First-principles data

Compound	Symmetry	Case	Theory	Remark	Result
3C-silicon carbide	No. 216	W-on-Si substitution, 3C polytype, charge 0, spin 1, about Td symmetry, nucleus: C with 4 Si at 1.88 to 1.89 Å, 4.78 Å from the atom with the most spin, mean of 12 alike	r2SCAN on HSE06 geometries	in a test radical the isotropic part was over 25% off the all-electron value	A$_{iso}$(¹³C) 3.18 MHz; anisotropic ¹³C HFC A$_{aniso}$ (A∥ = A$_{iso}$ + 2A_aniso) 0.30 MHz
titanium disilicide (TiSi$_{2}$)	No. 63	Mo interstitial	optB86b-vdW on r2SCAN geometries	not checked against measurements	E$_{sol}$(Mo) vs. bulk Mo 3.63 eV
zinc-blende GaAs	F-43m	N on As's site next to Se on As's site, charge +1, atom: Se with 4 Ga at 2.54 to 2.65 Å, part of the defect	r2SCAN ΔSCF	such values missed their lab check, which had only other elements; one k-point can split like atoms by about 0.3 eV	Se 3d binding energy minus that of selenium substituting for arsenic in charge state +1 -0.09 eV; initial-state Se 3d binding-energy shift with respect to the Se_As defect with charge +1 -0.07 eV; core-hole screening contribution to the Se 3d binding-energy shift with respect to substitutional Se_As with charge +1 -0.02 eV
clean (110) surface of Ta	-	reaction WCl4* → WCl3* + Cl* (further dissociation; following WCl5 → WCl4* + Cl*; the grafted W is bonded to four Ta of the surface), lateral cell area of 1.23 nm²	RPBE//r2SCAN+rVV10	not checked against measurements; other bonds change too; the starting surface has a lower form	ΔE‡_rev 1.72 eV